At the DFT (LDA) level, a VIr2Al8(001) slab in Immm (16.6 Å thick film) shows a density of electronic states g(E) within roughly 0.2 eV on either side of the Fermi level of 0.389 states/eV per atom.
According to r²SCAN+rVV10, Cu substituting for V in V2AlC MAX phase in P63/mmc (1 in 16) has an energy of substitution of 2.6 eV.
At the DFT-HSE06 level, a Zn3SSe2(100) slab in I-4m2 (3.9 Å thick film) shows a surface formation energy of 0.3 J/m^2.
According to DFT-PBEsol, Ag substituting for Sn in Ti2Sn in P63/mmc (1 in 12) (remark: doubtful) has an energy of substitution of 1.6 eV.
According to DFT-r2SCAN, a CaZn2Si2(100) slab in I4/mmm (4.2 Å thick film) has an average distance from each atom to its closest neighbor of 2.538 Å, a separation of the film's two opposite outermost atomic planes of 2.095 Å and a shortest interatomic distance of 2.379 Å.
At the DFT-r2SCAN level, a RhPd(11-20) slab in P3m1 (9.5 Å thick film) shows a density of electronic states g(E) within roughly 0.2 eV on either side of the Fermi level of 1.720 states/eV per atom.
According to TASK, HfPt3S8 in C2/m has a calculated energy band gap of 1.2 eV.
At the DFT-HSE06 level, a FrKI2(10-10) slab in R-3m (12.0 Å thick film) shows an ionization energy of 5.1 eV.